Computed values

SnBaNa$_{2}$Cl$_{6}$ (R3), in the Na$_{2}$SrSnCl$_{6}$ lattice
functional: HSE06
remark: without LO-TO splitting
highest-frequency Γ mode without LO–TO splitting: 217 1/cm

Tl$_{2}$Ga$_{2}$In$_{3}$P$_{7}$ (R3m)
functional: r2SCAN
volume: 24.6 Å³/atom